{"formula": "tetragonal AlTi2HfB", "sg": "P4/mmm, tetragonal", "xc": "DFT (r2SCAN)", "V/N [Å³/atom]": 16.5}
{"formula": "trigonal ordered Sc0.25Al0.75N", "sg": "P3m1, trigonal", "case": "+0.5% equibiaxial strain in (0001)", "xc": "PET-MAD-S 1.6 (machine-learned potential)", "strain energy [meV per atom]": 0.615, "average of the two in-plane principal stresses (tension taken as positive) [GPa]": 1.712}
{"formula": "Pd4S", "sg": "P-421c", "case": "+2% uniaxial strain along [110]", "xc": "DFT (r2SCAN)", "remark": "without LO-TO splitting", "highest-frequency Γ mode without LO–TO splitting [1/cm]": 326}
{"formula": "monoclinic Zn2MgCaBa2Se6", "sg": "C2/m, monoclinic", "xc": "DFT (LDA)", "reciprocal of the direction-averaged inverse hole effective mass [m_e]": 0.407}